Calculated properties

formula, space group, functional, result
Cd(OH)2·4H2O, P1, r2SCAN+rVV10, density ρ 2.64 g/cc; E_coh per atom 3.52 eV per atom
La3AuO6, P2/m, DFT (r2SCAN), density ρ 7.59 g/cc; energy above the lowest-energy combination of other phases -20 meV atom⁻¹; E_coh per atom 6.14 eV per atom
Ta3SiTe6, Pc, r2SCAN+rVV10, density ρ 8.46 g/cc; energy above the lowest-energy combination of other phases 2 meV atom⁻¹; E_coh per atom 4.93 eV per atom; density of states at the Fermi level 0.37 per eV per atom
Rb3K2I5, C2/m, r2SCAN+rVV10, density ρ 3.47 g/cc; energy above the lowest-energy combination of other phases 2 meV atom⁻¹; E_coh per atom 2.86 eV per atom